First-principles data

According to DFT (PBE), AlO$_6$SbSr$_2$ (No. 225) has a modulus of rigidity (G) of 102 GPa and a Young's modulus of 251 GPa.
At the DFT (PBE) level, GdAl3O6 (P63/m) shows a modulus of rigidity (G) of 85.3 GPa and a Young's modulus of 221 GPa.